At the HSEsol+SOC level, Ti3InC (No. 65) (on the lattice of Ti3InN) shows a density of states within about 0.2 eV of the Fermi energy of 0.368 states/eV per atom. According to hybrid DFT (HSE06), CsCuCdSe2 (Cmme) has a calculated Eg of 2.76 eV. According to DFT (r2SCAN), Hf2Mo (No. 123) (on the lattice of Ta2Mo) has a density of states within about 0.2 eV of the Fermi energy of 1.252 states/eV per atom, a Drude plasma energy ħω_p averaged over directions of 5.793 eV, an in-plane Drude plasma frequency of 6.422 eV, a Drude plasma energy ħω_p along the c axis of 4.266 eV, a direction-averaged ρλ of 6.541 10⁻¹⁶ Ω m² and a product of resistivity and electron mean free path in the ab plane of 5.318 10⁻¹⁶ Ω m². At the DFT (LDA) level, NaAuS3 (No. 15) shows a conduction-band effective mass of 0.60 m₀.